Computed values

Formula, Symmetry, System, Method, Remark, Result
C8Hf2Mo3Ta3, #1, "V_Ta⁰ (site 3 of 3), 32-atom cell, from the pure elements", r²SCAN+D3(BJ)-ATM, -, defect formation energy 4.29 eV
ordered ScTe0.5Se0.5, #187, "V_Te⁰, 36-atom cell", r2SCAN meta-GGA, -, mean outward shift of the defect site's first shell of neighbours -0.138 Å; largest shift of a host atom 0.177 Å
HfInPtRh, #119, -, HSE06 hybrid DFT, doubtful: it includes the strain energy of another functional's geometry, energy of formation -1.00 eV/atom
Mo6Ti(001), #69, 15.4 Å film, r2SCAN meta-GGA, -, density of states within about 0.2 eV of the Fermi level 0.753 states/eV per atom
C2SSc4Te, #38, -, HSE06 hybrid DFT, -, volume 16.6 Å³/atom
Cu3In4Ni5, #10, "V_Cu⁰ (next to 4 In and 8 Ni), 24-atom cell, from the pure elements", HSE06 hybrid DFT, doubtful: it includes the strain energy of another functional's geometry, defect formation energy 1.24 eV
sphalerite zinc(II) selenide, -, "Ru_Zn, 1 in 16", DFT-LDA, "doubtful: a missing or small moment may come from starting with too little spin, or none", net spin moment of the cell 2 μB; largest spin moment on one atom 1.440 μB
Mo3S4Se4W, #44, -, rVV10, -, theoretical widest gap near the Fermi level 0.839 eV; theoretical gap between filled and empty levels 0.839 eV
ordered HfS1.5Se0.5, #6, "2D form, 4 layers", optB88-vdW, -, mean electron mass 0.44 m_e
NZr2(001), #141, 9.5 Å film, r2SCAN meta-GGA, -, density of states within about 0.2 eV of the Fermi level 0.463 states/eV per atom
Pt5S4, P21/c, -, DFT (PBEsol), -, energy of formation -0.39 eV/atom
kesterite-type copper zinc tin sulfide, -, "Au_Sn, 1 in 4", HSE06 hybrid DFT, -, theoretical widest gap near the Fermi level 0.855 eV; theoretical gap between filled and empty levels 0.000 eV